Relaxed structures from a DFT study of N on O's site near the interface of Al2O3 on Al0.25Ga0.75N(0001)

They can include metastable forms and reference structures, such as a clean host or a free molecule. Learned potentials proposed many of the starting structures, and made any amorphous part.

A periodic cell (Al71Ga56H4N76O78, charge +3), relaxed in r2SCAN:
285
Lattice="11.4785 0 0 -0.4415 11.47 0 -0.3357 -0.4538 23.5157" pbc="T T T"
N 3.468 0.918 0.015
N 8.714 2.417 0.139
N 5.544 3.201 0.064
N 2.523 4.026 0.114
N 10.925 4.826 0.093
N 0.801 10.141 0.059
N 0.335 1.723 0.194
N 4.71 6.318 0.205
N 6.882 8.714 0.24
N 6.516 0.223 0.324
N 1.729 7.112 0.277
N 3.93 9.364 0.262
N 9.114 10.951 0.327
N 10.099 7.942 0.385
Al 5.123 1.469 0.743
Ga 2.163 2.21 0.724
Ga 10.474 3.044 0.756
Ga 7.26 3.477 0.758
Ga 4.297 4.504 0.781
Ga 1.218 5.283 0.788
Ga 9.692 6.114 0.844
Ga 6.45 6.925 0.821
Al 3.47 7.609 0.846
Ga 2.551 10.661 0.762
Ga 10.954 11.375 0.806
Al 8.279 0.711 0.887
Ga 0.4 8.425 0.879
Ga 8.663 9.146 0.929
Al 5.618 9.917 0.888
N 5.157 1.427 2.683
N 2.14 2.198 2.7
N 10.505 3.001 2.703
N 7.392 3.769 2.66
N 4.299 4.523 2.733
N 1.225 5.333 2.747
N 6.512 6.829 2.739
N 3.392 7.586 2.735
N 2.54 10.699 2.727
N 8.228 0.716 2.762
N 9.605 6.043 2.764
N 0.398 8.342 2.816
N 8.713 9.124 2.838
N 5.639 9.935 2.77
N 10.938 11.401 2.752
Al 3.426 0.959 3.347
Ga 5.604 3.225 3.334
Ga 2.528 4.002 3.346
Al 6.488 0.219 3.36
Ga 0.359 1.724 3.358
Ga 8.744 2.496 3.367
Ga 10.95 4.771 3.39
Ga 7.829 5.548 3.362
Ga 4.731 6.311 3.366
Al 1.678 7.069 3.383
Ga 10.072 7.853 3.394
Ga 6.938 8.628 3.419
Ga 3.85 9.394 3.361
Ga 0.802 10.152 3.412
Ga 9.16 10.926 3.407
N 6.517 0.203 5.254
N 3.399 0.918 5.26
N 0.305 1.743 5.315
N 8.777 2.501 5.313
N 5.644 3.237 5.278
N 2.537 3.997 5.296
N 10.923 4.727 5.343
N 7.807 5.564 5.303
N 4.79 6.335 5.313
N 1.661 7.052 5.28
N 10.031 7.858 5.341
N 3.831 9.406 5.309
N 6.981 8.583 5.364
N 0.818 10.149 5.356
N 9.166 10.863 5.355
Ga 8.278 0.703 5.932
Ga 5.166 1.451 5.909
Ga 7.41 3.756 5.925
Ga 4.31 4.528 5.895
Ga 9.602 6.047 5.928
Al 6.523 6.826 5.916
Ga 3.422 7.601 5.925
Ga 0.345 8.347 5.946
Al 8.726 9.109 5.936
Ga 5.622 9.891 5.921
Al 2.545 10.653 5.937
Ga 11.384 -0.058 5.969
Ga 2.092 2.212 5.951
Al 10.502 2.979 5.956
Ga 1.219 5.275 5.961
N 4.274 4.502 7.829
N 6.538 6.814 7.8
N 8.759 9.105 7.837
N 2.571 10.614 7.834
N -0.053 -0.044 7.929
N 8.292 0.712 7.89
N 5.165 1.452 7.855
N 2.062 2.235 7.923
N 10.502 2.913 7.864
N 7.445 3.707 7.871
N 1.254 5.233 7.929
N 9.62 6.021 7.866
N 3.437 7.629 7.871
N 0.353 8.323 7.893
N 5.592 9.882 7.87
Ga 5.631 3.243 8.442
Ga 4.761 6.302 8.421
Ga 6.505 0.2 8.5
Ga 3.398 0.928 8.517
Al 8.756 2.458 8.466
Al 2.578 3.973 8.485
Ga 10.914 4.727 8.515
Ga 7.844 5.529 8.477
Ga 1.686 7.057 8.516
Ga 10.065 7.798 8.516
Ga 6.966 8.619 8.452
Al 3.86 9.381 8.481
Ga 0.815 10.1 8.547
Ga 9.202 10.892 8.501
Al 0.34 1.697 8.552
N 4.777 6.276 10.335
N 8.787 2.452 10.355
N 5.612 3.266 10.371
N 2.664 3.977 10.39
N 7.822 5.531 10.419
N 6.95 8.691 10.381
N 3.868 9.41 10.372
N 6.478 0.201 10.47
N 3.375 0.886 10.48
N 0.314 1.676 10.495
N 10.885 4.694 10.479
N 1.706 7.027 10.482
N 10.076 7.753 10.46
N 0.86 10.038 10.507
N 9.236 10.87 10.457
Ga 7.409 3.714 10.917
Ga 1.247 5.197 10.895
Ga 8.284 0.681 11.036
Ga 5.125 1.512 11.028
Al 4.392 4.559 10.993
Ga 6.509 6.857 10.971
Ga 3.504 7.599 10.989
Ga 8.751 9.098 11.018
Al 5.604 9.899 11.005
Ga 2.094 2.227 11.073
Al 10.474 2.926 11.053
Al 2.565 10.595 11.119
Ga -0.041 -0.182 11.205
Ga 9.55 6.001 11.186
Ga 0.353 8.254 11.161
H 8.388 0.583 12.593
O 7.352 3.327 12.735
O 4.776 4.756 12.743
O 1.196 4.979 12.718
O 6.61 7.327 12.732
O 5.349 9.894 12.74
O 4.745 1.998 12.838
O 3.89 7.463 12.784
O 9.082 8.937 12.826
O 10.424 2.966 12.87
O 2.598 10.757 12.906
O 1.876 2.404 12.986
O 9.017 6.087 13.007
O 0.251 7.857 13.046
O -0.237 10.713 12.996
Al 5.702 3.36 13.613
Al 8.167 7.622 13.567
Al 8.779 2.839 13.738
Al 0.532 3.56 13.672
Al 5.336 8.28 13.709
Al 4.013 6.014 13.806
Al 0.867 6.36 13.785
Al 4.17 10.716 13.843
Al 3.326 2.131 13.973
Al 10.595 9.159 13.965
Al 1.161 11.128 14.193
O 8.703 1.235 14.556
O -0.335 5.321 14.584
O 2.43 6.152 14.659
O 5.562 0.379 14.816
O 4.142 3.519 14.804
Al 9.364 5.68 14.788
O 6.982 8.543 14.76
O 5.116 6.76 14.933
O 4.259 9.287 14.879
O 3.12 0.649 14.983
O 9.043 3.929 15.046
O 9.631 7.582 14.978
O 0.463 0.774 15.07
O 6.709 2.875 15.063
O 0.763 9.617 15.12
O 9.493 10.169 15.117
Al 10.188 0.421 15.235
Al 7.058 1.06 15.434
O 0.884 3.334 15.407
O 7.552 5.841 15.517
Al 8.015 9.533 15.844
Al 6.528 7.216 16.017
Al 7.506 4.117 16.139
Al 4.531 0.727 16.35
Al -0.077 4.723 16.322
Al 2.375 6.344 16.425
O 7.288 11.004 16.407
Al 0.554 1.915 16.546
Al 4.309 3.84 16.533
Al 4.059 9.009 16.57
O 10.296 1.284 16.749
O 9.779 5.679 16.79
O 2.543 8.085 16.756
Al 1.015 9.092 16.775
O 0.756 6.136 16.874
Al 9.67 7.466 16.884
O 6.156 1.318 17.046
O 8.011 8.159 16.983
O 3.803 2.245 17.091
O 5.903 4.407 17.128
O 3.263 5.087 17.299
O 5.346 7.932 17.255
O 10.829 8.756 17.302
O 3.968 10.642 17.311
O -0.209 3.404 17.555
O 8.485 3.688 17.64
Al 7.159 0.252 17.938
Al 9.598 2.363 17.941
O 1.518 1.324 18.002
O 1.581 9.792 18.372
Al 9.114 5.237 18.474
O 8.477 1.087 18.655
Al 3.198 2.2 18.745
Al 5.822 4.529 18.897
O 9.711 7.075 18.86
Al 5.096 7.565 18.977
Al 10.289 9.21 18.957
Al 1.523 -0.101 19.103
O 5.918 10.637 19.098
O 2.088 3.576 19.227
Al 2.908 5.207 19.239
O 8.69 9.992 19.233
Al 4.089 10.555 19.219
O -0.634 10.922 19.163
Al 0.262 3.343 19.337
O 4.649 5.898 19.306
O 3.762 8.71 19.3
O 7.473 5.131 19.426
O 1.671 6.547 19.37
O 3.397 0.521 19.473
O 10.538 2.047 19.481
O 4.772 3.184 19.471
O 10.608 4.817 19.529
Al 1.948 8.351 19.53
Al 9.838 0.372 19.561
Al -0.195 6.573 19.699
Al 7.125 9.531 19.734
O 6.556 7.906 19.876
O 0.107 8.424 19.953
O 1.569 -0.346 21.017
O 6.677 1.977 21.212
O 0.519 3.511 21.23
Al 7.528 4.894 21.18
O 3.045 5.029 21.172
O 3.978 10.538 21.204
O 9.27 0.501 21.293
Al 5.178 2.834 21.306
O 3.405 2.209 21.432
O 8.874 3.727 21.449
O 2.03 8.581 21.354
Al 3.169 0.38 21.535
O 5.784 4.609 21.458
O 10.797 6.287 21.464
O 7.243 9.61 21.513
O 4.79 7.553 21.618
O 9.999 9.151 21.64
Al 0.461 9.513 21.621
Al 8.302 1.991 21.739
Al 2.22 3.555 21.738
Al 10.554 4.465 21.664
Al 4.47 5.796 21.841
Al 6.567 7.961 21.829
Al 3.648 8.932 21.905
Al 8.74 10.366 22.023
N 7.865 6.506 22.086
Al 9.627 7.426 22.087
H -0.002 1.246 22.688
H 6.194 -0.264 22.812
H 1.355 6.695 22.772
N 7.666 5.724 23.359

A periodic cell (Al71Ga56H4N76O78, charge +4, net moment 1 μB), relaxed in r2SCAN:
285
Lattice="11.4785 0 0 -0.4415 11.47 0 -0.3357 -0.4538 23.5157" pbc="T T T"
N 3.441 0.875 0.026
N 5.485 3.127 0.021
N 2.506 3.987 0.11
N 10.944 4.797 0.106
N 0.784 10.117 0.074
N 0.321 1.699 0.206
N 8.71 2.412 0.165
N 4.603 6.316 0.25
N 6.897 8.605 0.204
N 6.51 0.172 0.326
N 1.69 7.099 0.291
N 10.043 7.89 0.31
N 3.921 9.347 0.268
N 9.096 10.927 0.333
Al 5.117 1.423 0.745
Ga 2.147 2.174 0.738
Ga 7.241 3.611 0.654
Ga 10.451 3.005 0.783
Ga 4.277 4.458 0.78
Ga 1.259 5.256 0.815
Ga 6.39 6.837 0.804
Ga 2.54 10.633 0.789
Ga 10.931 11.357 0.824
Al 8.259 0.717 0.891
Ga 9.912 6.127 0.926
Al 3.421 7.613 0.877
Ga 0.375 8.415 0.883
Ga 8.637 9.115 0.913
Al 5.633 9.859 0.879
N 7.374 3.747 2.633
N 5.147 1.397 2.683
N 2.128 2.177 2.707
N 10.493 2.984 2.722
N 4.291 4.496 2.726
N 6.503 6.805 2.723
N 2.528 10.678 2.74
N 8.217 0.696 2.769
N 1.219 5.315 2.759
N 9.6 6.032 2.77
N 3.366 7.578 2.755
N 0.368 8.321 2.809
N 8.704 9.105 2.824
N 5.639 9.902 2.762
N 10.924 11.382 2.764
Ga 5.611 3.201 3.317
Ga 7.799 5.508 3.344
Al 6.482 0.194 3.357
Al 3.418 0.941 3.352
Ga 0.348 1.704 3.368
Ga 8.71 2.487 3.354
Ga 2.528 3.978 3.356
Ga 10.952 4.736 3.413
Ga 4.716 6.291 3.358
Al 1.66 7.057 3.397
Ga 10.05 7.855 3.423
Ga 6.931 8.595 3.414
Ga 3.846 9.378 3.369
Ga 0.789 10.135 3.419
Ga 9.141 10.911 3.41
N 6.511 0.189 5.263
N 3.389 0.907 5.264
N 0.299 1.732 5.322
N 8.766 2.489 5.322
N 5.635 3.227 5.271
N 2.529 3.987 5.301
N 7.801 5.555 5.29
N 4.783 6.325 5.305
N 1.648 7.046 5.286
N 3.825 9.397 5.314
N 10.916 4.719 5.35
N 10.021 7.851 5.351
N 6.977 8.569 5.359
N 0.811 10.137 5.358
N 9.154 10.853 5.37
Ga 8.271 0.694 5.934
Ga 5.156 1.445 5.895
Ga 2.086 2.203 5.949
Al 10.497 2.969 5.946
Ga 7.397 3.751 5.91
Ga 4.307 4.519 5.885
Ga 9.592 6.036 5.922
Al 6.516 6.814 5.905
Ga 3.417 7.589 5.92
Al 8.717 9.095 5.939
Ga 5.616 9.869 5.912
Al 2.538 10.642 5.936
Ga 11.382 -0.07 5.964
Ga 1.217 5.268 5.96
Ga 0.34 8.338 5.953
N 4.265 4.506 7.825
N 6.527 6.817 7.793
N 8.747 9.101 7.839
N 2.561 10.614 7.838
N -0.058 -0.042 7.932
N 5.145 1.461 7.853
N 2.052 2.237 7.926
N 10.501 2.921 7.861
N 7.429 3.721 7.869
N 1.251 5.237 7.93
N 9.612 6.022 7.861
N 3.43 7.628 7.872
N 0.343 8.327 7.898
N 5.575 9.874 7.866
N 8.281 0.719 7.956
Ga 6.448 0.185 8.448
Al 8.757 2.505 8.419
Ga 5.615 3.253 8.427
Ga 4.752 6.305 8.414
Ga 6.953 8.618 8.44
Ga 3.379 0.93 8.507
Al 0.333 1.701 8.54
Al 2.571 3.979 8.474
Ga 10.913 4.742 8.496
Ga 7.836 5.548 8.459
Ga 1.68 7.063 8.504
Ga 10.06 7.794 8.508
Al 3.844 9.378 8.473
Ga 0.809 10.101 8.544
Ga 9.223 10.861 8.467
N 4.77 6.282 10.338
N 8.787 2.501 10.356
N 5.6 3.278 10.368
N 2.658 3.986 10.385
N 7.821 5.554 10.411
N 6.939 8.704 10.375
N 3.858 9.421 10.374
N 6.456 0.21 10.486
N 3.368 0.891 10.482
N 0.308 1.69 10.496
N 10.884 4.716 10.469
N 1.698 7.044 10.477
N 10.061 7.771 10.457
N 0.839 10.058 10.518
N 9.213 10.896 10.499
Ga 8.27 0.701 10.585
Ga 7.382 3.757 10.883
Ga 1.248 5.217 10.873
Ga 5.106 1.533 11.016
Al 10.497 2.959 11.028
Al 4.378 4.57 10.988
Ga 6.5 6.869 10.955
Ga 3.496 7.6 10.974
Ga 8.739 9.088 11.007
Al 5.593 9.889 10.994
Ga 2.095 2.242 11.057
Ga 0.344 8.26 11.135
Al 2.553 10.6 11.106
Ga -0.033 -0.158 11.209
Ga 9.551 6.018 11.167
O 7.347 3.349 12.71
O 1.207 5.013 12.706
O 6.609 7.331 12.725
O 5.368 9.906 12.737
O 4.77 1.986 12.843
O 4.745 4.736 12.762
O 3.881 7.478 12.78
O 9.059 8.969 12.831
O 10.437 3.014 12.851
O 2.587 10.761 12.909
O 1.899 2.429 12.988
O 9.015 6.085 13.01
O 0.247 7.88 13.04
O -0.284 10.769 13.036
H 8.623 0.446 13.474
Al 5.71 3.354 13.611
Al 0.566 3.597 13.648
Al 8.162 7.632 13.553
Al 8.794 2.97 13.673
Al 5.337 8.277 13.697
Al 4.008 6.033 13.795
Al 0.887 6.391 13.773
Al 4.163 10.696 13.822
Al 3.348 2.127 13.968
Al 10.588 9.141 13.953
O 8.782 1.103 14.171
Al 1.181 11.108 14.19
O -0.316 5.373 14.594
O 2.437 6.137 14.676
O 5.528 0.37 14.807
Al 9.384 5.712 14.79
O 6.974 8.561 14.757
O 4.247 3.442 14.857
O 5.127 6.755 14.917
O 4.253 9.281 14.865
O 3.113 0.663 14.997
O 6.864 2.811 15.033
O 9.621 7.602 14.971
O 0.527 0.765 15.108
O 9.096 3.929 15.056
O 0.75 9.608 15.114
O 9.471 10.173 15.111
Al 10.3 0.377 15.177
O 0.889 3.362 15.382
Al 6.95 1.06 15.484
O 7.556 5.831 15.516
Al 7.992 9.554 15.851
Al 6.524 7.22 16.004
Al 7.554 4.123 16.16
Al -0.076 4.75 16.32
Al 4.464 0.715 16.353
Al 2.387 6.329 16.448
O 7.302 11.095 16.354
O 10.172 1.435 16.54
Al 0.511 1.966 16.497
Al 4.344 3.835 16.582
Al 4.04 9 16.555
O 2.531 8.077 16.735
O 9.781 5.702 16.786
Al 1.001 9.075 16.772
O 0.778 6.116 16.936
Al 9.655 7.485 16.882
O 7.997 8.179 16.976
O 6.093 1.329 17.053
O 3.792 2.255 17.145
O 5.953 4.36 17.153
O 5.332 7.931 17.228
O 3.317 5.096 17.32
O 10.808 8.772 17.288
O 3.941 10.635 17.289
O -0.195 3.406 17.534
O 8.502 3.725 17.665
Al 7.146 0.303 17.942
O 1.435 1.274 17.942
Al 9.606 2.386 17.916
O 1.572 9.768 18.36
Al 9.133 5.274 18.505
O 8.504 1.1 18.612
Al 2.939 2.08 18.637
Al 5.944 4.56 18.93
O 9.73 7.099 18.857
Al 5.092 7.592 18.958
Al 10.258 9.181 18.966
Al 1.486 -0.157 19.099
O 5.882 10.714 19.079
O -0.66 10.904 19.119
O 2.11 3.56 19.196
O 8.664 10.016 19.221
Al 4.054 10.565 19.207
Al 0.261 3.373 19.334
Al 2.998 5.183 19.271
O 4.732 5.914 19.334
O 3.753 8.723 19.273
O 3.318 0.5 19.41
O 10.573 2.039 19.425
O 1.743 6.527 19.396
O 10.647 4.843 19.493
O 7.538 5.15 19.514
Al 1.96 8.34 19.537
Al 9.841 0.379 19.561
Al -0.135 6.564 19.676
O 5.01 3.361 19.769
O 6.514 8.025 19.832
Al 7.089 9.634 19.754
O 0.118 8.405 19.931
O 1.534 -0.345 21.008
O 0.561 3.521 21.204
O 3.132 4.978 21.184
O 3.943 10.552 21.178
O 9.323 0.534 21.291
O 6.736 1.93 21.299
Al 7.73 5.049 21.305
O 3.386 2.147 21.412
O 8.976 3.748 21.448
O 2.03 8.596 21.356
Al 5.206 2.705 21.454
O 10.904 6.289 21.461
O 7.201 9.725 21.521
Al 3.124 0.357 21.575
N 8.051 6.845 21.609
O 4.799 7.582 21.617
O 10.05 9.238 21.612
Al 0.467 9.531 21.641
Al 2.257 3.517 21.746
Al 10.629 4.48 21.698
Al 8.361 2.019 21.789
Al 6.599 8.028 21.777
O 6.025 4.802 21.95
Al 4.442 5.864 21.931
Al 3.645 8.947 21.918
Al 9.726 7.496 21.982
Al 8.741 10.403 22.031
H -0.024 1.219 22.7
H 6.214 -0.295 22.816
H 1.321 6.676 22.785
N 6.978 4.945 23.253

A periodic cell (Al71Ga56H4N76O78, charge +1), relaxed in HSE06:
285
Lattice="11.4785 0 0 -0.4415 11.47 0 -0.3357 -0.4538 23.5157" pbc="T T T"
N 3.475 0.913 0.014
N 5.552 3.205 0.049
N 8.718 2.417 0.137
N 2.525 4.023 0.113
N 10.928 4.824 0.105
N 0.804 10.132 0.061
N 0.343 1.717 0.2
N 4.721 6.315 0.207
N 6.884 8.707 0.246
N 6.52 0.22 0.324
N 1.736 7.109 0.284
N 3.934 9.36 0.261
N 9.116 10.949 0.325
N 10.096 7.929 0.393
Al 5.136 1.475 0.739
Ga 2.17 2.207 0.727
Ga 7.284 3.544 0.711
Ga 10.478 3.041 0.757
Ga 4.303 4.504 0.778
Ga 1.218 5.282 0.794
Ga 9.656 6.106 0.843
Ga 6.492 6.908 0.818
Ga 2.556 10.656 0.764
Ga 10.955 11.37 0.809
Al 8.281 0.717 0.886
Al 3.483 7.602 0.851
Ga 0.396 8.413 0.881
Ga 8.663 9.138 0.929
Al 5.628 9.909 0.889
N 7.397 3.78 2.636
N 5.162 1.43 2.677
N 2.145 2.198 2.7
N 10.508 3 2.701
N 4.304 4.524 2.729
N 1.23 5.331 2.749
N 6.515 6.833 2.745
N 3.396 7.588 2.736
N 2.544 10.7 2.724
N 8.232 0.718 2.759
N 9.608 6.044 2.769
N 0.402 8.342 2.816
N 8.717 9.125 2.837
N 5.641 9.934 2.769
N 10.941 11.399 2.751
Al 3.432 0.959 3.346
Ga 5.618 3.23 3.322
Ga 2.536 4.003 3.349
Al 6.492 0.219 3.355
Ga 0.36 1.723 3.359
Ga 8.74 2.504 3.355
Ga 10.95 4.773 3.389
Ga 7.83 5.552 3.363
Ga 4.74 6.314 3.366
Al 1.681 7.07 3.384
Ga 10.072 7.848 3.396
Ga 6.942 8.625 3.421
Ga 3.853 9.396 3.361
Ga 0.806 10.151 3.414
Ga 9.161 10.923 3.408
N 6.519 0.206 5.248
N 3.402 0.921 5.258
N 0.308 1.745 5.311
N 8.777 2.505 5.302
N 5.648 3.24 5.268
N 2.541 3.998 5.296
N 10.925 4.729 5.339
N 7.808 5.566 5.303
N 4.793 6.337 5.313
N 1.665 7.054 5.279
N 10.034 7.861 5.339
N 3.834 9.409 5.306
N 6.984 8.586 5.363
N 0.822 10.153 5.352
N 9.169 10.866 5.352
Ga 8.283 0.705 5.932
Ga 5.173 1.453 5.905
Ga 2.093 2.214 5.949
Al 10.502 2.981 5.948
Ga 7.413 3.758 5.923
Ga 4.317 4.528 5.893
Ga 9.605 6.049 5.926
Al 6.527 6.829 5.916
Ga 3.426 7.603 5.925
Ga 0.349 8.349 5.943
Al 8.732 9.109 5.939
Ga 5.627 9.893 5.923
Al 2.549 10.654 5.934
Ga 11.387 -0.057 5.972
Ga 1.223 5.274 5.957
N 4.272 4.509 7.829
N 6.535 6.821 7.798
N 8.754 9.116 7.831
N 2.568 10.621 7.829
N -0.057 -0.036 7.923
N 8.286 0.723 7.885
N 5.162 1.461 7.852
N 2.058 2.242 7.921
N 10.499 2.92 7.854
N 7.438 3.716 7.866
N 1.253 5.24 7.927
N 9.619 6.027 7.862
N 3.435 7.636 7.872
N 0.351 8.329 7.888
N 5.587 9.892 7.865
Ga 5.628 3.25 8.441
Ga 4.76 6.311 8.417
Ga 6.963 8.633 8.443
Ga 6.503 0.206 8.505
Ga 3.396 0.935 8.51
Al 0.331 1.703 8.543
Al 8.751 2.466 8.46
Al 2.574 3.982 8.479
Ga 10.909 4.732 8.505
Ga 7.842 5.538 8.47
Ga 1.681 7.066 8.511
Ga 10.06 7.809 8.507
Al 3.859 9.392 8.473
Ga 0.81 10.108 8.539
Ga 9.196 10.902 8.507
N 8.781 2.483 10.338
N 4.772 6.283 10.335
N 5.607 3.275 10.374
N 2.657 3.985 10.388
N 7.813 5.544 10.414
N 6.941 8.704 10.376
N 3.859 9.419 10.367
N 6.468 0.211 10.466
N 3.37 0.895 10.475
N 0.307 1.687 10.491
N 10.88 4.706 10.473
N 1.698 7.034 10.483
N 10.065 7.768 10.451
N 0.852 10.05 10.502
N 9.217 10.892 10.454
Ga 7.407 3.724 10.917
Ga 1.239 5.204 10.888
Ga 5.128 1.514 11.019
Al 10.463 2.938 11.037
Al 4.388 4.565 10.984
Ga 6.506 6.872 10.958
Ga 3.5 7.603 10.974
Ga 8.75 9.114 11.002
Al 5.598 9.912 10.992
Ga 8.287 0.702 11.054
Ga 2.088 2.233 11.06
Ga 0.344 8.259 11.144
Al 2.556 10.604 11.105
Ga -0.055 -0.179 11.186
Ga 9.543 6.016 11.163
H 8.337 0.756 12.595
O 7.338 3.355 12.744
O 4.748 4.752 12.749
O 1.166 4.976 12.716
O 6.605 7.341 12.725
O 5.335 9.9 12.733
O 4.747 1.995 12.838
O 3.887 7.473 12.776
O 9.075 8.952 12.824
O 10.415 2.962 12.862
O 2.593 10.77 12.9
O 1.881 2.408 12.985
O 9.01 6.107 12.996
O 0.241 7.861 13.045
O -0.237 10.714 12.993
Al 5.694 3.359 13.613
Al 8.165 7.637 13.551
Al 8.763 2.814 13.73
Al 0.521 3.545 13.659
Al 5.331 8.287 13.694
Al 4.006 6.031 13.793
Al 0.846 6.358 13.778
Al 4.162 10.722 13.838
Al 10.586 9.176 13.939
Al 3.332 2.123 13.966
Al 1.15 11.125 14.187
O 8.709 1.258 14.636
O -0.355 5.338 14.59
O 2.42 6.153 14.645
O 5.562 0.374 14.822
O 4.142 3.498 14.817
Al 9.342 5.684 14.77
O 6.978 8.543 14.757
O 5.108 6.769 14.924
O 4.255 9.291 14.874
O 3.124 0.643 14.979
O 9.024 3.938 15.022
O 9.603 7.581 14.982
O 0.461 0.774 15.076
O 6.694 2.872 15.071
O 0.763 9.622 15.127
O 9.498 10.17 15.122
Al 10.187 0.421 15.261
Al 7.06 1.057 15.442
O 0.844 3.33 15.399
O 7.536 5.834 15.534
Al 8.024 9.519 15.834
Al 6.522 7.219 16.005
Al 7.507 4.109 16.14
Al 4.535 0.715 16.349
Al -0.101 4.718 16.316
Al 2.368 6.324 16.413
O 7.286 10.98 16.408
Al 4.325 3.821 16.546
Al 0.555 1.909 16.555
Al 4.052 8.996 16.562
O 2.536 8.07 16.744
O 10.328 1.248 16.791
O 9.766 5.67 16.802
Al 1.007 9.076 16.771
O 0.755 6.114 16.869
Al 9.655 7.453 16.884
O 8.003 8.156 16.982
O 6.161 1.293 17.051
O 3.808 2.227 17.102
O 5.909 4.382 17.159
O 3.263 5.072 17.287
O 5.337 7.924 17.25
O 10.825 8.736 17.304
O 3.967 10.628 17.31
O -0.207 3.394 17.556
O 8.497 3.669 17.631
Al 7.167 0.226 17.935
Al 9.607 2.348 17.944
O 1.521 1.314 18.012
O 1.575 9.775 18.369
Al 9.104 5.216 18.488
O 8.481 1.069 18.651
Al 3.205 2.191 18.759
Al 5.828 4.512 18.937
O 9.708 7.075 18.865
Al 5.093 7.556 18.975
Al 10.286 9.185 18.964
Al 1.523 -0.117 19.105
O 5.92 10.621 19.098
O 2.087 3.569 19.227
Al 2.909 5.197 19.237
O 8.689 9.977 19.233
Al 4.088 10.539 19.217
O -0.634 10.9 19.174
Al 0.258 3.341 19.34
O 4.643 5.89 19.292
O 3.756 8.698 19.294
O 1.667 6.537 19.369
O 3.396 0.503 19.472
O 10.542 2.035 19.483
O 4.762 3.166 19.48
O 10.613 4.815 19.515
O 7.484 5.086 19.455
Al 1.944 8.339 19.533
Al 9.84 0.357 19.558
Al -0.204 6.561 19.704
Al 7.126 9.514 19.74
O 6.549 7.898 19.87
O 0.109 8.41 19.959
O 1.572 -0.364 21.017
O 6.686 1.991 21.218
O 0.521 3.517 21.227
Al 7.535 4.879 21.24
O 3.047 5.023 21.17
O 3.974 10.524 21.199
O 9.265 0.483 21.286
Al 5.177 2.83 21.331
O 3.396 2.195 21.428
O 8.9 3.701 21.442
O 5.765 4.604 21.422
O 2.034 8.571 21.353
Al 3.168 0.365 21.539
O 10.785 6.274 21.464
O 7.249 9.59 21.511
O 4.795 7.544 21.616
O 9.997 9.13 21.642
Al 0.46 9.496 21.628
Al 8.312 1.983 21.743
Al 2.223 3.551 21.74
Al 10.554 4.456 21.69
Al 4.473 5.788 21.849
Al 6.583 7.936 21.85
Al 3.653 8.919 21.907
Al 8.742 10.349 22.025
N 7.864 6.488 22.072
Al 9.6 7.399 22.102
H 0.006 1.239 22.696
H 6.2 -0.274 22.816
H 1.368 6.692 22.781
N 7.635 5.595 23.372
